{"formula": "O₂Ru", "sg": "P4₂/mnm, #136", "case": "(110)-plane biaxial strain: +1%", "xc": "r²SCAN", "remark": "doubtful", "energy difference ΔE with respect to the unstrained lattice [meV atom⁻¹]": 4.131}
{"formula": "Ag₂Bi₃In", "sg": "Amm2, #38", "case": "(001)-plane biaxial strain: +0.5%", "xc": "PET-OMat-S (machine-learned potential)", "remark": "doubtful: it relaxed to a cell whose proportions differ from the given one's by over 8%", "energy difference ΔE with respect to the unstrained lattice [meV atom⁻¹]": 0.482, "average of the two in-plane principal stresses (tension taken as positive) [GPa]": 0.540}
{"formula": "C₈HfMo₂TaZr₄", "sg": "C2/m, #12", "case": "(001)-plane biaxial strain: -1%", "xc": "PET-OMat-S (machine-learned potential)", "energy difference ΔE with respect to the unstrained lattice [meV atom⁻¹]": 3.920, "average of the two in-plane principal stresses (tension taken as positive) [GPa]": -5.261}
{"formula": "HgO₆Ta₂", "sg": "P4₂/mnm, #136", "case": "(001)-plane biaxial strain: +1.5%", "xc": "TM", "energy difference ΔE with respect to the unstrained lattice [meV atom⁻¹]": 3.772, "average of the two in-plane principal stresses (tension taken as positive) [GPa]": 3.370}
{"formula": "Co6PtNi", "sg": "C2/m", "case": "+1.2% uniaxial strain along [100]", "xc": "EAM (force field)", "energy difference ΔE with respect to the unstrained lattice [meV atom⁻¹]": 0.598, "uniaxial tensile stress (negative in compression) [GPa]": 1.440}
{"formula": "hexagonal O₃Y₂", "sg": "P3̄m1, #164", "case": "uniaxial strain ε = -1.2% along [11̄00]", "xc": "PET-OMat-S (machine-learned potential)", "energy difference ΔE with respect to the unstrained lattice [meV atom⁻¹]": 0.381, "uniaxial tensile stress (negative in compression) [GPa]": -0.789}
{"formula": "CoNiIn12", "sg": "I4/mmm", "case": "-1.5% biaxial strain in the (110) plane", "xc": "r²SCAN", "remark": "doubtful", "energy difference ΔE with respect to the unstrained lattice [meV atom⁻¹]": 3.725}
{"formula": "LaNiAl", "sg": "C2/m", "case": "+2.25% shear strain between [010] and [100]", "xc": "SevenNet-l3i5 (machine-learned potential)", "energy difference ΔE with respect to the unstrained lattice [meV atom⁻¹]": 1.162, "σ_shear [GPa]": 0.785}
{"formula": "Ge₅N₈Si", "sg": "Pm, #6", "case": "+1.8% shear deformation between [001] and [010]", "xc": "GGA-PBEsol", "energy difference ΔE with respect to the unstrained lattice [meV atom⁻¹]": 0.833, "σ_shear [GPa]": 1.230}
{"formula": "Ni3S", "sg": "C2/m", "case": "+1.8% shear strain between [010] and [100]", "xc": "MACE-MPA-0 (machine-learned potential)", "energy difference ΔE with respect to the unstrained lattice [meV atom⁻¹]": 0.620, "σ_shear [GPa]": 0.920}
{"formula": "Ag4Co3IrTe8", "sg": "R-3m", "case": "-1% biaxial strain in the (0001) plane", "xc": "MACE-MPA-0 (machine-learned potential)", "energy difference ΔE with respect to the unstrained lattice [meV atom⁻¹]": 1.636, "average of the two in-plane principal stresses (tension taken as positive) [GPa]": -1.031}
{"formula": "Al₂B₆N₅P₃", "sg": "P3m1, #156", "case": "uniaxial strain ε = -1% along [11̄00]", "xc": "SevenNet-0 (machine-learned potential)", "energy difference ΔE with respect to the unstrained lattice [meV atom⁻¹]": 0.369, "uniaxial tensile stress (negative in compression) [GPa]": -1.471}
{"formula": "trirutile Bi₂MgO₆", "case": "uniaxial strain ε = -1.5% along [110]", "xc": "r²SCAN", "energy difference ΔE with respect to the unstrained lattice [meV atom⁻¹]": 2.615, "uniaxial tensile stress (negative in compression) [GPa]": -4.036}
{"formula": "Ru₈W", "sg": "I4/mmm, #139", "case": "+4.5% shear deformation between [001] and [110]", "xc": "PET-OMAD-S (machine-learned potential)", "energy difference ΔE with respect to the unstrained lattice [meV atom⁻¹]": 18.61, "σ_shear [GPa]": 9.760}
{"formula": "Mo₄ScW", "sg": "C2/m, #12", "case": "uniaxial strain ε = -2% along [001]", "xc": "PET-MAD-S 1.6 (machine-learned potential)", "energy difference ΔE with respect to the unstrained lattice [meV atom⁻¹]": 5.449, "uniaxial tensile stress (negative in compression) [GPa]": -5.319}
{"formula": "D022 Pd₃Ta", "case": "(110)-plane biaxial strain: -0.5%", "xc": "EAM (force field)", "energy difference ΔE with respect to the unstrained lattice [meV atom⁻¹]": 0.808, "average of the two in-plane principal stresses (tension taken as positive) [GPa]": -1.666}